Calculated properties

r2SCAN meta-GGA run on Ti5Si3 (space group P63/mcm), La migration by the vacancy mechanism, on Ti's site, paired with a vacancy of Ti (remark: this method missed its lab check; an upper bound) finished: diffusion activation energy at constant vacancy concentration = 2.51 eV
PBEsol on r2SCAN geometries run on IrSi (space group No. 62), vacancy-mediated Ag diffusion, replacing silicon, paired with a silicon vacancy, b the shortest and c the longest axis (remark: the same calculation in r2SCAN missed its lab check) finished: diffusion activation energy at constant vacancy concentration = 0.68 eV
optB86b-vdW on r2SCAN geometries run on HfC (space group No. 225), vacancy-mediated Sn diffusion, substitutional on the Hf site, paired with V_Hf (remark: the same calculation in r2SCAN missed its lab check; a lower resting form isn't counted; a lower path may be missing) finished: diffusion activation energy at constant vacancy concentration = 3.88 eV
r2SCAN meta-GGA run on Ru2Al3 (space group I4/mmm), Ge migration by the vacancy mechanism, on Al's site, paired with a vacancy of Al (remark: this method missed its lab check; an upper bound) finished: diffusion activation energy at constant vacancy concentration = 0.85 eV
r2SCAN meta-GGA run on TiB2 (space group No. 191), vacancy-mediated Au diffusion, substitutional on the Ti site, paired with V_Ti (remark: this method missed its lab check; may not be converged with the cell's size; an upper bound) finished: diffusion activation energy at constant vacancy concentration = 4.70 eV
optB86b-vdW on r2SCAN geometries run on IrO2 (space group P42/mnm), Pt migration by the vacancy mechanism, on Ir's site, paired with a vacancy of Ir (remark: the same calculation in r2SCAN missed its lab check; a structure wasn't relaxed in its final electronic state) finished: diffusion activation energy at constant vacancy concentration = 4.45 eV
r2SCAN meta-GGA run on Nb4N3 (space group No. 139), vacancy-mediated Si diffusion, substitutional on the Nb site, paired with V_Nb (remark: this method missed its lab check) finished: diffusion activation energy at constant vacancy concentration = 3.02 eV
PBEsol on r2SCAN geometries run on TiSi (space group No. 62), vacancy-mediated Sn diffusion, Si-site substitution plus Si vacancy, b < c < a cell convention (remark: the same calculation in r2SCAN missed its lab check) finished: diffusion activation energy at constant vacancy concentration = 2.92 eV
optB86b-vdW on r2SCAN geometries run on RhAl (space group No. 221), vacancy-mediated Ge diffusion, substitutional on the Rh site, paired with V_Rh (remark: the same calculation in r2SCAN missed its lab check; an upper bound) finished: diffusion activation energy at constant vacancy concentration = 3.08 eV
r2SCAN meta-GGA run on PtAl2 (space group No. 225), vacancy-mediated Cu diffusion, substitutional on the Al site, paired with V_Al (remark: this method missed its lab check) finished: diffusion activation energy at constant vacancy concentration = 0.95 eV
optB86b-vdW on r2SCAN geometries run on ZrC (space group Fm-3m), Ir migration by the vacancy mechanism, on C's site, paired with a vacancy of C (remark: the same calculation in r2SCAN missed its lab check) finished: diffusion activation energy at constant vacancy concentration = 2.35 eV
r2SCAN meta-GGA run on MoP (space group No. 187), vacancy-mediated Y diffusion, substitutional on the Mo site, paired with V_Mo (remark: this method missed its lab check; a structure wasn't relaxed in its final electronic state) finished: diffusion activation energy at constant vacancy concentration = 3.79 eV
PBEsol on r2SCAN geometries run on Ti2AlN (space group P63/mmc), Cr migration by the vacancy mechanism, on Al's site, paired with a vacancy of Al (remark: the same calculation in r2SCAN missed its lab check) finished: diffusion activation energy at constant vacancy concentration = 0.89 eV
RPBE on r2SCAN geometries run on TaB2 (space group No. 191), vacancy-mediated Zn diffusion, substitutional on the Ta site, paired with V_Ta (remark: the same calculation in r2SCAN missed its lab check; an upper bound) finished: diffusion activation energy at constant vacancy concentration = 5.10 eV
r2SCAN meta-GGA run on RuAl (space group No. 221), vacancy-mediated Be diffusion, substitutional on the Al site, paired with V_Al (remark: this method missed its lab check; an upper bound; the vacancy wasn't relaxed in its final electronic state) finished: diffusion activation energy at constant vacancy concentration = 3.15 eV
r2SCAN meta-GGA run on TaC (space group No. 225), vacancy-mediated K diffusion, substitutional on the Ta site, paired with V_Ta (remark: this method missed its lab check) finished: diffusion activation energy at constant vacancy concentration = 5.35 eV
PBEsol on r2SCAN geometries run on CoSi2 (space group No. 225), vacancy-mediated Fe diffusion, substitutional on the Co site, paired with V_Co (remark: the same calculation in r2SCAN missed its lab check; an upper bound; a lower path may be missing) finished: diffusion activation energy at constant vacancy concentration = 2.34 eV
RPBE on r2SCAN geometries run on RuSi (space group Pm-3m), Li migration by the vacancy mechanism, on Si's site, paired with a vacancy of Si (remark: the same calculation in r2SCAN missed its lab check; may not be converged with the cell's size) finished: diffusion activation energy at constant vacancy concentration = 2.41 eV
r2SCAN meta-GGA run on Mo3Al (space group No. 223), vacancy-mediated Na diffusion, substitutional on the Mo site, paired with V_Mo (remark: this method missed its lab check; an upper bound) finished: diffusion activation energy at constant vacancy concentration = 2.52 eV
optB86b-vdW on r2SCAN geometries run on IrAl (space group Pm-3m), V migration by the vacancy mechanism, on Ir's site, paired with a vacancy of Ir (remark: the same calculation in r2SCAN missed its lab check; an upper bound) finished: diffusion activation energy at constant vacancy concentration = 4.59 eV
optB86b-vdW on r2SCAN geometries run on NbSi2 (space group P6222), Ni migration by the vacancy mechanism, on Si's site, paired with a vacancy of Si (remark: the same calculation in r2SCAN missed its lab check) finished: diffusion activation energy at constant vacancy concentration = 0.79 eV
RPBE on r2SCAN geometries run on TiTaN2 (space group No. 141), vacancy-mediated Ag diffusion, ordered alloy, substitutional on the N site, paired with a N vacancy (remark: the same calculation in r2SCAN missed its lab check) finished: diffusion activation energy at constant vacancy concentration = 2.06 eV
optB86b-vdW on r2SCAN geometries run on Ta2AlC (space group No. 194), vacancy-mediated Cd diffusion, substitutional on the Al site, paired with V_Al (remark: the same calculation in r2SCAN missed its lab check) finished: diffusion activation energy at constant vacancy concentration = 0.71 eV
PBEsol on r2SCAN geometries run on Ni2Si (space group Pnma), Mn migration by the vacancy mechanism, on Ni's site, paired with a vacancy of Ni, axes b < a < c (remark: the same calculation in r2SCAN missed its lab check) finished: diffusion activation energy at constant vacancy concentration = 1.24 eV
RPBE on r2SCAN geometries run on VN (space group No. 187), vacancy-mediated Ge diffusion, on the V sublattice, in a pair with one V vacancy (remark: the same calculation in r2SCAN missed its lab check; a structure wasn't relaxed in its final electronic state) finished: diffusion activation energy at constant vacancy concentration = 2.13 eV
RPBE on r2SCAN geometries run on NbN (space group No. 187), vacancy-mediated Ge diffusion, substitutional on the Nb site, paired with V_Nb (remark: the same calculation in r2SCAN missed its lab check) finished: diffusion activation energy at constant vacancy concentration = 2.00 eV
RPBE on r2SCAN geometries run on NiSi2 (space group Fm-3m), Ga migration by the vacancy mechanism, on Si's site, paired with a vacancy of Si (remark: the same calculation in r2SCAN missed its lab check; an upper bound) finished: diffusion activation energy at constant vacancy concentration = 1.27 eV
r2SCAN meta-GGA run on NbC (space group Fm-3m), Si migration by the vacancy mechanism, on Nb's site, paired with a vacancy of Nb (remark: this method missed its lab check) finished: diffusion activation energy at constant vacancy concentration = 3.78 eV
r2SCAN meta-GGA run on MoSi2 (space group No. 139), vacancy-mediated Hf diffusion, substitutional on the Mo site, paired with V_Mo (remark: this method missed its lab check; may not be converged with the cell's size; an upper bound) finished: diffusion activation energy at constant vacancy concentration = 6.07 eV
optB86b-vdW on r2SCAN geometries run on TaN (space group No. 189), vacancy-mediated Ni diffusion, substitutional on the Ta site, paired with V_Ta (remark: the same calculation in r2SCAN missed its lab check; may not be converged with the cell's size) finished: diffusion activation energy at constant vacancy concentration = 3.36 eV
RPBE on r2SCAN geometries run on NiAl (space group No. 221), vacancy-mediated Cr diffusion, substitutional on the Ni site, paired with V_Ni (remark: the same calculation in r2SCAN missed its lab check; an upper bound) finished: diffusion activation energy at constant vacancy concentration = 2.39 eV
optB86b-vdW on r2SCAN geometries run on Ni2Al3 (space group No. 164), vacancy-mediated In diffusion, substitutional on the Al site, paired with V_Al (remark: the same calculation in r2SCAN missed its lab check; an upper bound) finished: diffusion activation energy at constant vacancy concentration = 0.55 eV